Simulation summary

amorphous Ga2O3, Ga atom (with a share of the trapped electrons; neighbours O at 1.83, 1.87 and 1.97 Å; nearest metal Ga at 2.52 Å; 1.8 Å from the defect) at an O vacancy (charge 0; the missing O was bonded to 3 Ga; nearest metals Ga at 1.4 Å, Ga at 1.8 Å, Ga at 2.2 Å, Ga at 2.8 Å and Ga at 3.0 Å) by r2SCAN ΔSCF (remark: not checked against measurements; a learned potential made the glass) → Ga 2p core-level binding energy shift relative to the Ga average in the defect-free film -0.45 eV
the reaction MoOBr* → MoO* + Br* on Mo/Si-terminated tetragonal MoSi2(110) by rev-vdW-DF2 (remark: this method missed its lab check) → activation energy from the adsorbed reactant 1.76 eV
PH3 adsorbed on hydroxylated monoclinic ZrO2(-111), with 2.3 terminal OH, 2.3 bridging OH and 2.3 H2O per nm², coverage 0.75 per nm², intact by HSE06-D3//r2SCAN+rVV10 (remark: not checked against measurements) → ΔE_ads (negative means binding) -0.75 eV
wurtzite Al0.75Sc0.25N with Be on 2.08% of the cation sites and O on 2.08% of the anion sites, stress-free, one quasi-random Al35Sc12BeN47O cell, uniform polarization reversal through the layered hexagonal structure by HSE06 on r2SCAN+rVV10 geometries (remark: not checked against measurements) → energy barrier for polarization reversal 119.3 meV per formula unit
β-Si3N4(0001) functionalized with NH2 at 6.0/nm² and NH at 6.0/nm², band of the scissor of NH2 bonded to Hf and Si (3 modes per cell) at the reacting site after the step N-H* + HfI4 → N-HfI3* + HI, in-plane cell area of 1.5 nm² by r2SCAN+rVV10 (remark: such values missed their lab check in r2SCAN+rVV10; the product may have lower forms) → intensity-weighted average harmonic wavenumber 1539 cm^-1, harmonic vibrational frequency upon H-to-D isotopic substitution 1131 cm^-1
gas-phase abstraction Ru(C2H5)Cp(CO)2 + O → Ru(C2H4)Cp(CO)2 + OH by ωB97X-D3(BJ) → Δ‡S at 298 K and 1 bar (triplet path, vs. separated reactants) -123.3 J/(mol K), zero-point correction to the triplet barrier height measured from the separated reactants -14.7 kJ/mol
O vacancy with added NH near the interface of nitrided SiO2 on the polar faces of 4H-SiC, depth 0.9 Å in the nitrided amorphous SiO2 from interface 1 with the Si-face (0001) 4H-SiC by r2SCAN (remark: one site in one model; shallow levels aren't counted; the passivant doesn't stay bonded at the defect; includes a wider rearrangement of the stack; its rebonding leaves an atom further out short of a bond) → lowest-formation-energy charge state with the Fermi level at the valence band edge of 4H-SiC 2 e, thermodynamically stable charge state with the Fermi level at the 4H-SiC CBM 0.00 e
amorphous In-Ga oxide (In:Ga = 2:1), Ga atom (bonded to 5 O; 3.98 Å from the defect) at an O vacancy (charge +2; the missing O was bonded to 4 In; nearest metals In at 2.2 Å, In at 2.3 Å, In at 2.3 Å, In at 2.5 Å and In at 3.6 Å) by LAK on r2SCAN geometries (remark: such values missed their lab check; a learned potential made the glass) → nuclear quadrupole coupling constant C_Q of ⁷¹Ga 9.6 MHz
amorphous 2:1:3 indium-gallium-zinc oxide, O atom (bonded to 3 In and 1 Ga at 1.91 to 2.30 Å), sample 6, generated by quenching, no defect introduced by HSE06 on r2SCAN geometries (remark: such values missed their lab check; a learned potential made the glass) → ¹⁷O quadrupolar coupling constant C_Q 3.09 MHz
α-Al2O3 (R-3c), complex of a carbon-on-aluminum substitution and a fluorine-on-oxygen substitution, charge +1, spin 1/2, about C1 symmetry, nucleus: Al with 5 O at 1.83 to 2.13 Å and 1 F at 1.85 Å, 3.17 Å from the atom with the most spin by PBEsol on HSE06 geometries (remark: the isotropic part lacks core polarization) → a_iso(²⁷Al) 25.7 MHz, ²⁷Al anisotropic hyperfine constant b (A∥ = a + 2b) 1.73 MHz
interstitial O2 in a-InGaZnO with In:Ga:Zn = 2:1:1 by HSE06 (relaxed in HSE06) (remark: a learned potential made the glass; not checked against measurements; only 4 of 8 sites gave a value; it may sooner change its charge at most sites; a lower hop is often missed; one hop doesn't show how mobile it is; the sites that gave a value needn't be typical) → std. dev. among sites neighboring voids of the lowest single-hop Ea for O2 migration (charge 0) 0.90 eV
amorphous-phase In2O3, O atom (neighbours In at 2.06 Å (which has 5 O), In at 2.15 Å (5 O), In at 2.20 Å (5 O), In at 2.33 Å (6 O)), melt-quench model no. 6, without defects, 1 eV smearing, energy calibration from the experimental ZnO peak position by r2SCAN with half a core hole (remark: such values missed their lab check; a learned potential made the glass) → rising-edge energy at 0.25 Mb in the O K-edge absorption spectrum 531.45 eV, centre of gravity of the oxygen K-edge X-ray absorption spectrum over 528–548 eV 538.48 eV, X-ray absorption peak energy Ep (O K edge, 1st of 2 peaks) 533.5 eV, absorption peak position E_peak at the O K edge (peak 2 of 2) 540.9 eV
gas-phase reaction Cu(dmap)2 + OH → Cu(CH3N(CH3)CH2C(CH3)O)(dmap) + H2O, dmap: 1-dimethylamino-2-propoxide by r2SCAN-D4//ωB97X-D3(BJ) (remark: the same calculation in ωB97M-V missed its lab check on transition metals' reaction enthalpies) → reaction enthalpy ΔHr (298 K) -179.4 kJ/mol
otherwise H-covered Si(001)-2×1, band of the umbrella of GeH3 bonded to Ge (one mode per cell) at the reacting site after the step Ge2H6(g) → Ge2H5* + H* (at the two atoms of one dimer (bare Si and bare Si)), 2.4 nm² cell by PBEsol (remark: the product may have lower forms) → ν̃_harm 746 cm^-1
MgO (Fm-3m), Sc on Mg's site next to Ti on Mg's site, in its lowest form at each charge by r2SCAN (remark: not checked against measurements) → relaxation volume for q = +1, EF at the VBM 7.3 Å³, defect relaxation volume in charge state +1 at EF = E_CBM 17.1 Å³
monoclinic Ga1 In1 O4 Zn1 (P2/m), complex of a magnesium-on-zinc substitution and a nitrogen-on-oxygen substitution, with an ordered cation distribution, O site with local environment 2 Ga + 2 Zn, mean neighbour distance 1.99 Å, net spin moment 2 μB when the charge is +3 and 1 μB when it is +2, in a metastable geometry when it is +3 by HSE06 (remark: one charge is never the lowest (negative U); the pair isn't bound at some charges; such values missed their lab check) → relaxation energy in charge state +3, from the equilibrium geometry of charge state +2 1.35 eV, Huang–Rhys factor in charge state +3, starting from the geometry of charge state +2 39, effective harmonic phonon energy of the q = +3 potential energy curve in the +3/+2 configuration coordinate diagram 31 meV, relaxation energy in charge state +2, from the equilibrium geometry of charge state +3 1.53 eV, Huang–Rhys factor in charge state +2, starting from the geometry of charge state +3 41, effective harmonic phonon energy of the q = +2 potential energy curve in the +3/+2 configuration coordinate diagram 34 meV
atomic H on H-precovered (17.9 nm⁻²) Co/Si-terminated CoSi(100), in-plane cell area 1.17 nm² by optB88-vdW//rev-vdW-DF2 (remark: the same calculation in rev-vdW-DF2 missed its lab check on clean surfaces) → energy of formation from H2(g) 0.03 eV, weakening of adsorption relative to the clean surface (positive if weaker) 0.22 eV
wurtzite AlN, complex of a sulfur-on-nitrogen substitution and a scandium-on-aluminum substitution, charge 0, spin 1/2, about Cs symmetry, nucleus: Al with 3 N at 1.85 to 1.87 Å and 1 S at 2.19 Å, 3.71 Å from the atom with the most spin, mean of 2 alike by PBEsol on HSE06 geometries (remark: rough, as it's sensitive to the k-mesh; the isotropic part lacks core polarization) → a_iso(²⁷Al) 4.36 MHz, ²⁷Al anisotropic hyperfine constant b (A∥ = a + 2b) 1.32 MHz
the reaction Pt(CH2CHCH2)2* → Pt(CH2CHCH2)* + CH2CHCH2* on Si-terminated PtSi(011) (axes b < a < c) precovered with 15.8 Si per nm², 1.58 nm² cell by RPBE//rev-vdW-DF2 (remark: the barrier may be far too high, as the path may not begin at the reactant's lowest pose; the surface itself rearranges; the search may have missed a lower arrangement of the layer) → ETS − E(gas-phase reactant) -0.73 eV
3C-SiC, complex of antisite carbon on the silicon sublattice and a nitrogen-on-carbon substitution, 3C polytype, charge +1, C3v symmetry, atom: the defect's N, with 3 Si as neighbours by r2SCAN → largest wavenumber from the one-atom partial Hessian (rest of the lattice frozen) 729 cm^-1, Einstein wavenumber along the intermediate principal axis (all other atoms fixed) 725 cm^-1, lowest principal Einstein frequency of the atom with the rest of the lattice held fixed 476 cm^-1
missing oxygen atom with 2 added hydrogen atoms near the Si(001)/Si4O5N2 interface, a-Si4O5N2 side of interface 1, d = 4.7 Å by HISS (remark: one site in one model; one charge is only metastable; the passivant doesn't stay bonded at the defect; the defect moves or rebonds away from this site; its rebonding leaves an atom further out short of a bond; the same calculation in HSE06 missed its lab check) → thermodynamic charge-state transition energy (+4/+3) from the top of the silicon valence band -0.95 eV, thermodynamic charge-state transition energy (+3/+2) from the top of the silicon valence band -0.06 eV
bare Ti(0001), surface Ti atom (bonded to 9 Ti, and to 3 C of the adsorbate; 0.2 Å above the adsorbate-free surface's top heavy atom) beside reacted acetylacetone (enol) (split into C5H7O (on Ti), O (on Ti) and H (on Ti)), coverage 0.84 per nm² by r2SCAN+rVV10 (remark: other products may be lower) → length of the shortest titanium–titanium bond 2.81 Å, length of the longest titanium–titanium bond 3.14 Å, shortest surface–adsorbate Ti–C distance 2.13 Å, d_max(Ti–C) to the adsorbate 2.41 Å
amorphous Ga-Zn oxide (Ga:Zn = 1:2), O atom (bonded to 4 Zn; 3.68 Å from the defect) at an O vacancy (charge +2; the missing O was bonded to 1 Ga and 3 Zn; nearest metals Zn at 2.1 Å, Ga at 2.3 Å, Zn at 2.5 Å, Zn at 2.7 Å and Zn at 2.9 Å) by LAK on r2SCAN geometries (remark: such values missed their lab check; a learned potential made the glass; includes a lasting rearrangement of the glass) → ¹⁷O quadrupolar coupling constant C_Q 2.63 MHz
w-Al0.67Sc0.33N(0001) capacitor (Mo(110) electrodes, shorted, V = 0), 8 cation planes thick, ordered alloy with zigzag chains of the rarer cation, bcc Mo strained to fit the film, abrupt single-domain model, with 1/3 N removed and 1/3 O added for each outermost cation at its top interface, at the top electrode by PBEsol on r2SCAN+rVV10 geometries (remark: the same calculation in r2SCAN+rVV10 missed its lab check; includes any change in the interface's bonding) → electron barrier change ΔΦn upon polarization switching (away from the electrode minus toward it) 0.19 eV
hexagonal Al1 C1 Ti2 (P63/mmc), lanthanum diffusing by the vacancy mechanism, on the Al sublattice, in a pair with one Al vacancy by r2SCAN (remark: not checked against measurements) → Eb(solute–vacancy), with Eb > 0 for attraction 0.38 eV
hydroxylated monoclinic HfO2(-111), with 2.3 terminal OH and 2.3 bridging OH per nm², reaction O-SiH(NMe2)2* + H2O → O-SiH(NMe2)(OH)* + HNMe2 (co-reactant's ligand exchange; following O-H* + SiH(NMe2)3 → O-SiH(NMe2)2* + HNMe2; the grafted Si is bonded to one O of the surface), 1.31 nm² cell by transition-state theory on RPBE//r2SCAN+rVV10 (remark: r2SCAN+rVV10 missed its lab check on barriers; a higher saddle may lie on the way; the barrier may be largely the molecule's release from another site) → log_10 r for barrier crossing from the gas phase (r in s⁻¹ per unoccupied site, p = 1 Torr, T = 300 °C) -5.6, log_10 r for barrier crossing from the gas phase (r in s⁻¹ per unoccupied site, p = 1 Torr, T = 400 °C) -4.6, common logarithm of the rate coefficient in s⁻¹ for reaction from the adsorbed state at T = 100 °C -6.1, common logarithm of the rate coefficient in s⁻¹ for reaction from the adsorbed state at T = 200 °C -2.3, common logarithm of the rate coefficient in s⁻¹ for reaction from the adsorbed state at T = 300 °C 0.2, common logarithm of the rate coefficient in s⁻¹ for reaction from the adsorbed state at T = 400 °C 1.9
the reaction CHOH* → COH* + H* on Al/Cu-terminated η2-CuAl(001) (axes b < c < a) by RPBE//rev-vdW-DF2 (remark: not checked against measurements) → ΔEr (each adsorbed species calculated separately) 1.08 eV
amorphous form of AlOF, ligand transfer F* + HCOOH → HCOO* + HF, which hands HCOO to a top Al atom (originally bonded to 4 F and 2 O), surface area of 1.39 nm² per cell by transition-state theory on rev-vdW-DF2//r2SCAN+rVV10 (remark: r2SCAN+rVV10 missed its lab check on barriers; a higher saddle may lie on the way; one site of one small amorphous model; other bonds change too; the barrier may be largely the molecule's release from another site; the products lie above the transition state; the starting site has a lower form) → log10 of the unimolecular rate constant in s⁻¹ at 150 °C, adsorbed state to transition state -14.0, log10 of the unimolecular rate constant in s⁻¹ at 250 °C, adsorbed state to transition state -8.9, log10 of the unimolecular rate constant in s⁻¹ at 350 °C, adsorbed state to transition state -5.4
zinc-blende InP, complex of antisite phosphorus on the indium sublattice and a selenium-on-phosphorus substitution, ground-state structure at each charge state q by DD-r2SCAN → lowest principal value of the force dipole tensor at defect charge q = +1, Fermi level at the top of the valence band (positive when it dilates the crystal) -5.9 eV, middle principal elastic dipole moment at charge +1, Fermi level at VBM (sign convention: positive expands the crystal) -5.9 eV, highest elastic dipole principal value for the defect with charge +1, Fermi level at the top of the valence band (expansion positive) 11.5 eV
amorphous 1:2:1 indium-gallium-zinc oxide, Ga atom (bonded to 5 O; 3.95 Å from the defect) at an O vacancy holding one H (charge +1; as H on metal; the missing O was bonded to 1 In and 2 Ga; nearest metals Ga at 1.8 Å, Ga at 2.2 Å, In at 3.3 Å, In at 3.4 Å and Ga at 3.5 Å) by r2SCAN (remark: not checked against measurements; a learned potential made the glass; without the cell's charged background, about 0.2 eV higher per unit of positive charge; with the core hole its sign may differ) → initial-state contribution to the Ga 1s binding energy shift from the average over Ga atoms in the defect-free film -0.05 eV, Ga 1s binding energy shift in the initial-state approximation, relative to the same atom without the defect 0.01 eV
gaseous In(OH)(Me-amd)2⁺, doublet, cation of: bis(N,N'-dimethylacetamidinato)(hydroxo)indium by ωB97X-D3(BJ) → max. bond angle N-In-O 137 deg
amorphous In-Ga-Zn oxide (In:Ga:Zn = 1:3:2), O atom (bonded to 2 In and 1 Ga; 3.25 Å from the defect) at an O vacancy (charge +2; the missing O was bonded to 1 In, 2 Ga and 1 Zn; nearest metals In at 2.1 Å, Zn at 2.3 Å, Ga at 2.4 Å, Ga at 2.4 Å and In at 2.8 Å) by r2SCAN (remark: not checked against measurements; a learned potential made the glass; without the cell's charged background, about 0.2 eV higher per unit of positive charge; with the core hole its sign may differ) → initial-state contribution to the O 1s binding energy shift from the average over O atoms in the defect-free film -0.14 eV, O 1s binding energy shift in the initial-state approximation, relative to the same atom without the defect 0.04 eV